Computed values

Crystal  Symmetry  System  Functional  Remark  ¹⁷O A-tensor eigenvalue of smallest magnitude [MHz]  ¹⁷O principal hyperfine coupling constant (middle by magnitude) [MHz]  ¹⁷O HFC principal value A_ii (greatest in magnitude) [MHz]  A_iso^core(¹⁷O) [MHz]
HfZrO4  Pc  Y on Hf's site next to interstitial H, polar orthorhombic phase, Hf and Zr in alternate (001) planes, charge -1, spin 1/2, about C1 symmetry, nucleus: O with 1 Hf at 2.10 Å, 2 Zr at 2.13 to 2.20 Å and 1 Y at 2.38 Å, 2.2 Å from the atom with the most spin  HSE06  this charge is never the stable one  -2.80  -3.74  -20.2  3.41
monoclinic ZrO2  -  C_O–Y_Zr, charge +2, spin 1/2, on the O site with 3 Zr at a mean 2.09 Å, about C1 symmetry, nucleus: O with 1 C at 1.40 Å and 3 Zr at 2.24 to 2.57 Å, 1.4 Å from the atom with the most spin  HSE06  -  3.27  6.31  -36.2  9.78
monoclinic HfO2  P21/c  Y_Hf–Cu_i, charge -1, spin 1/2, about C1 symmetry, nucleus: O with 1 Cu at 1.97 Å and 3 Hf at 2.12 to 2.16 Å, 1.97 Å from the atom with the most spin  HSE06  this charge is never the stable one  -18.0  -18.4  -54.2  9.64